DFT results

compound	symmetry	case	functional	remark	result	measured
Li2 S2 Zn1	P3m1	-	r²SCANh	-	calculated band gap 3.40 eV	-
Co5 Li3 O8	R3̄m	-	r²SCAN	-	volumetric mass density 5.44 g/cm3; energy relative to competing phases 55 meV atom⁻¹; cohesive energy per atom 4.75 eV/atom	-
Be1 F9 Ni2	P1	-	r²SCAN+U	the magnetic order is undecided	highest magnetic moment on any atom 2.22 Bohr magnetons; saturation magnetization 0.27 T; min(E_non-FM) − E_FM 0.0 meV per magnetic atom	-
Ag4 O7 P2	P1	-	r²SCAN	-	volumetric mass density 5.63 g/cm3; energy relative to competing phases 17 meV atom⁻¹; cohesive energy per atom 4.31 eV/atom	Ag4 O7 P2 (phase not stated): density 5.306 g/cm³ (280.7 K)
CdIBr	R3m	-	r²SCAN+D4	-	average volume per atom 33.0 Å3/atom	-
PdPb5Bi2	I4/m	-	r²SCAN	-	calculated band gap 0.00 eV	-
Fe3CoSi4	R3	-	r²SCAN	-	shear modulus μ 121.1 GPa; Young's modulus 308 GPa	-
Li8Sb2O9	P-1	-	r²SCAN	-	volumetric mass density 3.89 g/cm3; energy relative to competing phases 14 meV atom⁻¹; cohesive energy per atom 4.29 eV/atom	-
Ag1 Na2 O2	Immm	-	r²SCAN	-	formation energy per atom -0.98 eV/atom	-
C1 Ta1 V1	Pca2₁	-	r²SCAN	-	average volume per atom 12.3 Å3/atom	-
NaSmVO4	P-421m	-	r²SCAN+U	4f moments left out	highest magnetic moment on any atom 0.70 Bohr magnetons; saturation magnetization 0.00 T; min(E_non-FM) − E_FM -52 meV per magnetic atom	-
As1 Mn2 Rh3	P3̄m1	-	r²SCAN	-	volumetric mass density 9.74 g/cm3; energy relative to competing phases 31 meV atom⁻¹; cohesive energy per atom 4.74 eV/atom; total density of states (TDOS) at E_F 0.29 per eV per atom	-
Ni2Be3	I4/mmm	-	r²SCAN	-	shear modulus μ 98 GPa; Young's modulus 250 GPa	-
Cs1 Cu1 H4	P4/mmm	-	AFQMC on cohesion (with the RPA's size correction)	-	AFQMC cohesive energy 2.18 eV/atom; proportion of the cohesion energy arising from correlation effects 44 %	-
Bi3 Rh2 Sb3	R3̄	-	GGA-PBE	-	average volume per atom 27.5 Å3/atom	-
F1 Mn1 O1	Pmmn	-	r²SCAN+rVV10	the magnetic order is undecided	highest magnetic moment on any atom 3.38 Bohr magnetons; saturation magnetization 0.00 T; magnitude of the spin polarization at the Fermi level 0.0 %; min(E_non-FM) − E_FM -1.1 meV per magnetic atom	-
Cs2 F6 K1 Rh1	Fm3̄m	-	PBEsol, at 300 K with vibrations	-	finite-temperature volume V at 300 K (DFT-PBEsol, vibrations included) 18.87 Å3/atom	-
Al2 B1 Mn1 O6	P2₁	-	r²SCAN+U	-	shear modulus μ 115 GPa; Young's modulus 289 GPa	-
Mn2Ir4ZnGa	P4/mmm	-	r²SCAN	-	volumetric mass density 15.31 g/cm3; energy relative to competing phases 25 meV atom⁻¹; cohesive energy per atom 5.32 eV/atom; total density of states (TDOS) at E_F 0.43 per eV per atom	-
As2 Li2 Mg1 Pd2	R3̄m	-	r²SCAN	-	formation energy per atom -0.59 eV/atom	-
Cl3 Co1 Rb1	Pm3̄m	-	r²SCAN+rVV10	-	formation energy per atom -1.59 eV/atom	-
Li2 Mg3 N3 Na1	I4̄m2	-	HSE	-	calculated minimum direct band gap 2.92 eV	-
Fe9 Ge3 O16	Pm	-	r²SCAN	-	net magnetization 1.00 Bohr magnetons per atom	-
Cs2 Cu2 S4 Zr1	P4₂/mcm	-	r²SCAN	-	formation energy per atom -1.26 eV/atom	-
Mg1 Mn2 P2	P3̄m1	-	r²SCAN+rVV10	-	highest magnetic moment on any atom 3.74 Bohr magnetons; saturation magnetization 0.00 T; min(E_non-FM) − E_FM -437 meV per magnetic atom	-
La2 Ni1 O6 V1	P2₁/c	-	r²SCAN	-	highest magnetic moment on any atom 1.62 Bohr magnetons; saturation magnetization 0.29 T; min(E_non-FM) − E_FM 0.0 meV per magnetic atom	-
Ga2 Mg4 Y3	P6̄2m	-	r²SCAN	-	formation energy per atom -0.41 eV/atom	-
B1 Re1 W1	P6̄2m	no spin	GGA-PBE	-	calculated band gap 0.00 eV	-
Cl6 Cs2 In1 Y1	Fm3̄m	-	HSE	-	calculated band gap 4.14 eV	-
KMnF4	P21/c	element: K	r²SCAN+U	-	avg. E_bind of K in the lattice 5.81 eV/atom; average voltage for complete potassium deintercalation 5.81 V; volume change upon potassium uptake relative to the potassium-free structure 51.7 %; energy above the convex hull of competing phases for the host emptied of all potassium 43 meV atom⁻¹; average voltage for full K extraction 5.81 V	-
Be2 C2 U1	P3̄m1	-	PBEsol with Hubbard-I f levels	-	calculated Hubbard-I band gap, where it vanishes or is determined by a 4f level 0.0 eV	-
Na8TiO6	R-3	-	a learned potential, on a structure that the potential relaxed and DFT didn't	-	MLIP-relaxed volume (no DFT relaxation) 12.02 Å3/atom; MLIP formation energy (MLIP-relaxed structure, no DFT relaxation) -1.796 eV/atom; MLIP energy above competing phases (MLIP-relaxed structure, no DFT relaxation) 167 meV atom⁻¹	-